Task: estimate the r2SCAN + harmonic transition-state theory result for a Si dangling bond back-bonded to three O atoms near the interface of SiO2 on Si0.75Ge0.25(001) strained to Si (3.6 Å into the amorphous SiO2 from interface 2, total charge 0, reaction: Si-Cl + H2O → Si-OH + HCl) (remark: one path at one site in one model; only H's modes are counted, with one too many at the saddle; no tunnelling; not checked against measurements).
Answer: kinetic isotope effect on the reverse rate, hydrogen over deuterium (at 125 °C) 0.4 and kinetic isotope effect on the reverse rate, hydrogen over deuterium (at 400 °C) 0.6

Task: estimate the r2SCAN + harmonic transition-state theory result for normal O site near the interface of an amorphous HfO2 film on amorphous InGaZn4O7 (6.7 Å into the amorphous InGaZn4O7 from interface 1, total charge +1, reaction: O-H → H on another O, sought towards the channel's middle) (remark: one path at one site in one model; only H's modes are counted, with one too many at the saddle; no tunnelling; not checked against measurements).
Answer: kinetic isotope effect on the reverse rate, hydrogen over deuterium (at 125 °C) 2.1 and kinetic isotope effect on the reverse rate, hydrogen over deuterium (at 400 °C) 1.4

Q: What does r2SCAN + harmonic transition-state theory give for a threefold-coordinated Ge with two Si and one Ge neighbours and an unpaired dangling bond, near SiO2 on relaxed Si0.5Ge0.5(001) (0.5 Å into the Si0.5Ge0.5 from interface 2, total charge 0, reaction: Ge• + H2 → Ge-H + H) (remark: one path at one site in one model; the released atom ends up bonded, not free; only H's modes are counted, with one too many at the saddle; no tunnelling; the same calculation in HSE06 missed its lab check)?
A: The kinetic isotope effect on the reverse rate, hydrogen over deuterium (at 125 °C) is 2.1 and the kinetic isotope effect on the reverse rate, hydrogen over deuterium (at 400 °C) is 1.4.

Q: What does r2SCAN + harmonic transition-state theory give for a Si dangling bond bonded to two C atoms and one N atom near the interface between nitrided SiO2 and 4H-SiC(11-20) (0.6 Å into the 4H-SiC from interface 1, total charge 0, reaction: Si• + HCl → Si-Cl + H) (remark: one path at one site in one model; the products have a lower arrangement; only H's modes are counted; no tunnelling; not checked against measurements)?
A: The kinetic isotope effect on the reverse rate, hydrogen over deuterium (at 125 °C) is 0.6 and the kinetic isotope effect on the reverse rate, hydrogen over deuterium (at 400 °C) is 0.9.

Task: estimate the r2SCAN + harmonic transition-state theory result for trivalent Si center back-bonded to two Si atoms and one O atom near the interface of Si(001)/SiO2/HfO2 (0.5 Å into the Si from interface 4, the lower (001) face of Si against SiO2, total charge +1, reaction: Si-H + H on an anion → bare Si + H2) (remark: one path at one site in one model; only H's modes are counted; no tunnelling; the same calculation in HSE06 missed its lab check).
Answer: kinetic isotope effect on the reverse rate, hydrogen over deuterium (at 125 °C) 2.9 and kinetic isotope effect on the reverse rate, hydrogen over deuterium (at 400 °C) 2.3

Task: estimate the r2SCAN + harmonic transition-state theory result for a regular O atom near the interface of amorphous Al2O3 on amorphous In3GaZn2O8 (4.2 Å into the amorphous In3GaZn2O8 from interface 2, total charge +1, reaction: O-H → H on another O, sought towards the channel's middle) (remark: one path at one site in one model; the products have a lower arrangement; only H's modes are counted; no tunnelling; not checked against measurements).
Answer: kinetic isotope effect on the reverse rate, hydrogen over deuterium (at 125 °C) 3.5 and kinetic isotope effect on the reverse rate, hydrogen over deuterium (at 400 °C) 2.3

Task: estimate the r2SCAN + harmonic transition-state theory result for an O_3≡Si• defect near the SiO2/Si(001) interface (model 2) (2.6 Å into the amorphous SiO2 from interface 1, total charge 0, reaction: Si-H → bare Si + H on a nearby anion) (remark: one path at one site in one model; the products have a lower arrangement; only H's modes are counted; no tunnelling; the same calculation in HSE06 missed its lab check).
Answer: kinetic isotope effect on the reverse rate, hydrogen over deuterium (at 125 °C) 4.2 and kinetic isotope effect on the reverse rate, hydrogen over deuterium (at 400 °C) 2.5

Q: What does r2SCAN + harmonic transition-state theory give for an N dangling bond (backed by two Si) near the interface of Si4O5N2 on Si(001) (4.6 Å into the amorphous Si4O5N2 from interface 2, total charge 0, reaction: N• + H2 → N-H + H) (remark: one path at one site in one model; only H's modes are counted; no tunnelling; not checked against measurements)?
A: The kinetic isotope effect on the reverse rate, hydrogen over deuterium (at 125 °C) is 2.4 and the kinetic isotope effect on the reverse rate, hydrogen over deuterium (at 400 °C) is 2.0.

Q: What does r2SCAN + harmonic transition-state theory give for vacant O site near the boundary between non-crystalline ZrO2 and non-crystalline SiO2 (2.7 Å into the amorphous ZrO2 from interface 1, total charge +1, reaction: H in the O vacancy → the vacancy + H on a nearby anion) (remark: one path at one site in one model; the products have a lower arrangement; only H's modes are counted; no tunnelling; not checked against measurements)?
A: The kinetic isotope effect on the reverse rate, hydrogen over deuterium (at 125 °C) is 1.7 and the kinetic isotope effect on the reverse rate, hydrogen over deuterium (at 400 °C) is 1.5.

Task: estimate the r2SCAN + harmonic transition-state theory result for normal O site near the interface of an amorphous HfO2 film on amorphous In3GaZn2O8 (3.9 Å into the amorphous In3GaZn2O8 from interface 2, total charge +1, reaction: O-H → H on another O, sought towards the channel's middle) (remark: one path at one site in one model; the products have a lower arrangement; only H's modes are counted; no tunnelling; not checked against measurements).
Answer: kinetic isotope effect on the reverse rate, hydrogen over deuterium (at 125 °C) 3.8 and kinetic isotope effect on the reverse rate, hydrogen over deuterium (at 400 °C) 2.3

Task: estimate the r2SCAN + harmonic transition-state theory result for an O vacancy near the interface of amorphous HfO2 on amorphous In2O3 (0.7 Å into the amorphous HfO2 from interface 2, total charge 0, reaction: the O vacancy + H2 → 2 H on its cations) (remark: one path at one site in one model; the H2 is bound to the site; more than one step, with one saddle converged; only H's modes are counted; no tunnelling; not checked against measurements).
Answer: kinetic isotope effect on the reverse rate, hydrogen over deuterium (at 125 °C) 2.0 and kinetic isotope effect on the reverse rate, hydrogen over deuterium (at 400 °C) 1.6

Q: What does r2SCAN + harmonic transition-state theory give for a threefold-coordinated Si atom with one dangling bond and three Si neighbours, near the interface between Al2O3 and Si(001) (0.9 Å into the Si from interface 1, the upper (001) face of Si against Al2O3, total charge 0, reaction: Si• + H2O → Si-OH + H) (remark: one path at one site in one model; the bonds that change differ from those named; the released atom ends up bonded, not free; only H's modes are counted; no tunnelling; not checked against measurements)?
A: The kinetic isotope effect on the reverse rate, hydrogen over deuterium (at 125 °C) is 2.7 and the kinetic isotope effect on the reverse rate, hydrogen over deuterium (at 400 °C) is 1.9.

Q: What does r2SCAN + harmonic transition-state theory give for an O vacancy near the HfO2/SiO2/Si0.75Ge0.25(001) interface (Si0.75Ge0.25 strained to Si) (1.2 Å into the amorphous SiO2 from interface 1, the upper (001) face of Si0.75Ge0.25 against SiO2, total charge +1, reaction: among the atoms of Si-H-Si, a step that breaks Si-H and forms O-H) (remark: one path at one site in one model; a more direct path may be much lower; the products have a lower arrangement; only H's modes are counted; no tunnelling; not checked against measurements)?
A: The kinetic isotope effect on the reverse rate, hydrogen over deuterium (at 125 °C) is 5.0 and the kinetic isotope effect on the reverse rate, hydrogen over deuterium (at 400 °C) is 2.7.

Task: estimate the r2SCAN + harmonic transition-state theory result for vacant O site near the boundary between non-crystalline HfO2 and non-crystalline InGaZnO4 (1.5 Å into the amorphous HfO2 from interface 2, total charge 0, reaction: the O vacancy + H2 → 2 H on its cations) (remark: one path at one site in one model; only H's modes are counted; no tunnelling; not checked against measurements).
Answer: kinetic isotope effect on the reverse rate, hydrogen over deuterium (at 125 °C) 1.6 and kinetic isotope effect on the reverse rate, hydrogen over deuterium (at 400 °C) 1.5

Task: estimate the r2SCAN + harmonic transition-state theory result for a Ga dangling bond with two As and one O back-bond near the Al2O3/cation-terminated In0.5Ga0.5As(001) interface (0.5 Å into the In0.5Ga0.5As from interface 2, the lower cation-terminated (001) face of In0.5Ga0.5As against Al2O3, total charge 0, reaction: Ga-H + HF → Ga-F + H2) (remark: one path at one site in one model; only H's modes are counted, with one too many at the saddle; no tunnelling; not checked against measurements).
Answer: kinetic isotope effect on the reverse rate, hydrogen over deuterium (at 125 °C) 1.2 and kinetic isotope effect on the reverse rate, hydrogen over deuterium (at 400 °C) 1.3

Q: What does r2SCAN + harmonic transition-state theory give for an O vacancy near the interface of amorphous Al2O3 on amorphous InGa3Zn2O8 (0.4 Å into the amorphous Al2O3 from interface 2, total charge +1, reaction: H in the O vacancy → the vacancy + H on a nearby anion) (remark: one path at one site in one model; the products have a lower arrangement; only H's modes are counted; no tunnelling; not checked against measurements)?
A: The kinetic isotope effect on the reverse rate, hydrogen over deuterium (at 125 °C) is 3.9 and the kinetic isotope effect on the reverse rate, hydrogen over deuterium (at 400 °C) is 2.3.